DFT results

Compound  Method  Remark  Internal Mo-N bond length of the adsorbate [angstrom]  Internal N-H bond length of the adsorbate [angstrom]
adsorbed Mo(HF)(NH)F4 on β-phase Mo2N(001) with a mixed Mo–N termination  rev-vdW-DF2  a bond is so stretched that an adsorbate may be little more than its pieces; some starts fell apart, so it may be short-lived  1.99  1.03